[LDA] rocksalt MgO with 4 Al_Mg and 2 V_Mg per 16 f.u., zero-stress geometry in C2/m, lowest-energy atomic arrangement found, axes chosen so that a_pc ≤ b_pc ≤ c_pc (remark: the same calculation in PBEsol on the r2SCAN+rVV10 structure missed its lab check): a-axis high-frequency permittivity ε_∞ = 3.10, ε_∞ along b = 3.06, c-axis electronic dielectric constant = 3.06
[ωB97X-D3(BJ)] gas-phase proton-transfer reaction MoOCl3 + N2H4 → MoO(NH2NH)Cl2 + HCl: 298 K reaction entropy at 1 bar = -35.3 J/(mol K), ΔZPE of reaction = -8.9 kJ mol⁻¹
[r2SCAN] V_O + F near the interface of a-ZrO2 on a-Al2O3, within non-crystalline Al2O3, 0.1 Å from interface no. 1 (remark: one site in one model; not checked against measurements): detachment energy of fluorine as a free atom, with the charge state staying at -1 = 6.75 eV
[r2SCAN on HSE06 geometries] θ-Al2O3 [C2/m], vacancy of Al next to interstitial H, charge +1, spin 3/2, on the Al site with 4 O at a mean 1.77 Å, about Cs symmetry, nucleus: O with 3 Al at 1.75 to 1.85 Å, 2.65 Å from the atom with the most spin, mean of 2 alike (remark: in a test radical the isotropic part was over 25% off the all-electron value): ¹⁷O isotropic hyperfine coupling constant = -3.25 MHz, uniaxial hyperfine constant b of the oxygen-17 nucleus (A∥ = a + 2b) = -2.23 MHz
[DD-PBE0 on HSE06 geometries] wurtzite GaN [P63mc], Ir replacing Ga (Ir(Ga)), charge 0, spin 1, about Cs symmetry, nucleus: Ga with 4 N at 1.93 to 1.95 Å, 3.15 Å from the atom with the most spin, mean of 2 alike: ⁶⁹Ga quadrupolar coupling constant C_Q = -5.58 MHz, net spin within the atom's Voronoi cell = 0.018 electrons
[HSE06] monoclinic HfO2 [P21/c], defect pair of S replacing O and W replacing Hf (S(O)–W(Hf)), charge -1, spin 3/2, on the O site with 3 Hf at a mean 2.08 Å, about C1 symmetry, nucleus: S with 1 W at 2.29 Å and 2 Hf at 2.40 to 2.49 Å, part of the defect, 2.29 Å from the atom with the most spin (remark: the isotropic part lacks core polarization): isotropic ³³S hyperfine constant = -3.83 MHz, anisotropic ³³S hyperfine parameter b (A∥ = a + 2b) = -1.01 MHz
[PBEsol ΔSCF on r2SCAN+rVV10 geometries] clean (110) surface of tungsten, F atom (bonded to 2 W of the surface; one of 3 alike) of the adsorbed product of the step WF4* → WF3* + F* (earlier: WF6 dissociates at its bond to F, then the fragment gives F to the face), 0.88 nm⁻² coverage (remark: not checked against measurements; the product may have lower forms): F 1s BE shift (after adding the work function of the surface without adsorbates, reference: F attached to W in WF6 vapor) = -3.89 eV
[r2SCAN] non-crystalline In-Ga oxide of metal composition In:Ga = 1:2, Ga atom (bonded to 4 O; 2.22 Å from the defect) at interstitial H (charge -1; as H on metal; nearest metals Ga at 1.6 Å, Ga at 2.2 Å, Ga at 2.6 Å, In at 2.8 Å and Ga at 3.1 Å) (remark: not checked against measurements; a learned potential made the glass; usually not the lowest form at this charge; without the cell's charged background, about 0.2 eV higher per unit of positive charge; with the core hole its sign may differ): initial-state Ga 1s core-level shift (CLS) from the mean Ga binding energy in the defect-free film = -0.31 eV, Ga 1s binding energy shift in the initial-state approximation, relative to the same atom without the defect = -0.03 eV